Ca2Mg2CdO5 [Immm] | MACE-MPA-0 (machine-learned potential) | transverse speed of sound in a polycrystal: 4.225 km/s | elastic Debye temperature: 605.4 K
In6AlPAs6 [P1], neutral P interstitial, 28-atom cell | DFT (LDA) (remark: doubtful: the moment doesn't fit the electron count, so bands are partly filled on this k-mesh) | computed gap between filled and empty levels: 0.000 eV